HSE06-D3(BJ)//r²SCAN+rVV10 predicts that the reaction O-H* + Hf(NEtMe)4 → O-Hf(NEtMe)3* + HNEtMe (Hf(NEtMe)4 = tetrakis(ethylmethylamido)hafnium) at a full inhibitor layer of bis(dimethylamino)dimethylsilane (bound by SiMe2(NMe2)2 + H* → SiC4H12N* + C2H7N; 1.7 per nm²) on amorphous HfO2 with 6.7 OH per nm² (1.19 nm² cell) (remark: not checked against measurements; a surface atom is drawn up, over an unknown barrier; an unconfirmed saddle; one patch of a glass that a learned potential made) has a transition-state energy (relative to the separated reactants) of 0.68 eV and a shift of the transition-state energy by the inhibitor (inhibited less uninhibited surface, each at its best site) of 2.87 eV.